| Formula | Space group | Method | Remark | Result |
|---|---|---|---|---|
| rocksalt BiSc | Fm-3m | r²SCAN+rVV10 | - | formation energy from the elements -0.86 eV/atom |
| amorphous ZrO2 with a CoTi metal gate | - | DFT (r2SCAN) | a learned potential made the glass | metal work function after separation from the dielectric 3.62 eV; work per unit area to separate the interface without relaxation 3.80 J/m2 |
| AcOBr (001) (P4/nmm)/CdSnP2 (100) (I-42d) stack | - | r²SCAN+rVV10 with HSE06 band edges | - | valence band discontinuity ΔEv (positive if higher in AcOBr) -1.93 eV; conduction band discontinuity ΔEc (positive if higher in AcOBr) 2.06 eV |
| F-43m GaP(110) on C2/m Al2O3(100) | - | r²SCAN+rVV10 with HSE06 band edges | - | valence band discontinuity ΔEv (positive if higher in GaP) 1.77 eV; conduction band discontinuity ΔEc (positive if higher in GaP) -2.65 eV |
| ZnF2 (101) (P42/mnm)/TiO2 (100) (P42/mnm) stack | - | r²SCAN+rVV10 with HSE06 band edges | - | valence band discontinuity ΔEv (positive if higher in ZnF2) -1.85 eV; conduction band discontinuity ΔEc (positive if higher in ZnF2) 0.927 eV |
| ZrSeS/WS2 heterobilayer | - | r²SCAN+rVV10 | - | Eb 15.6 meV Å⁻²; van der Waals gap 3.36 angstrom; interlayer dipole step 0.0690 eV |
| Ta2Ni (110) (I4/mcm) on Ru (10-11) (P63/mmc) | - | r²SCAN+rVV10 | - | ideal work of separation (W_sep) 6.33 J/m2; shortest interatomic distance across the interface 2.42 angstrom; contact potential difference (CPD) -1.12 eV |
| Mg (0001) (P63/mmc) on CuAl2 (110) (I4/mcm) | - | r²SCAN+rVV10 | - | ideal work of separation (W_sep) 1.66 J/m2; shortest interatomic distance across the interface 2.64 angstrom; contact potential difference (CPD) -0.519 eV |
| Bi3Se4 (0001) (R-3m) on Sr3Ti2O7 (001) (I4/mmm) | - | r²SCAN+rVV10 | this method failed a lab check: work of separation | ideal work of separation (W_sep) 0.376 J/m2 |
| Mo3Te4 (10-11) (R-3) on AlN (11-20) (P63mc) | - | r²SCAN+rVV10 | this method failed a lab check: work of separation | ideal work of separation (W_sep) 0.856 J/m2 |
| Sr/AlSb (110) interface | - | r²SCAN with HSE06 band edges | this method failed a lab check: a barrier's change between two contacts on one III–V crystal; this method failed a lab check: a barrier's change between two nitrides or other such compounds on Si or Ge | electron injection barrier 0.667 eV; hole injection barrier 0.904 eV |
| In0.75Al0.25As0.1875P0.8125/GaAs heterojunction, (110) orientation, at the in-plane lattice constant of GaAs | - | HSE06 with spin–orbit coupling | - | conduction band discontinuity ΔEc (positive if higher in GaAs) -0.160 eV; valence band discontinuity ΔEv (positive if higher in In0.75Al0.25As0.1875P0.8125) -0.309 eV; theoretical bandgap of In0.75Al0.25As0.1875P0.8125 1.77 eV; theoretical bandgap of GaAs 1.30 eV |
| Tb/GaSb (110) interface | - | DFT (r2SCAN) | - | interface energy -2.58 J/m2 |
| MoSeTe on Mo0.5W0.5Te2 | - | HSE06 with r²SCAN's spin-orbit shift | - | theoretical bandgap of Mo0.5W0.5Te2 1.29 eV; theoretical bandgap of MoSeTe 1.59 eV |
| ZrN (100) (Fm-3m) on LaAlO3 (110) (Pm-3m) | - | r²SCAN+rVV10 | - | shortest interatomic distance across the interface 2.11 angstrom; dipole potential step across the interface -0.602 eV |
| InGaN2 (100) (Pmc21) [wurtzite (11-20)]/CaS (100) (Fm-3m) stack | - | r²SCAN+rVV10 with HSE06 band edges | - | valence band discontinuity ΔEv (positive if higher in InGaN2) 0.749 eV; conduction band discontinuity ΔEc (positive if higher in InGaN2) -1.05 eV |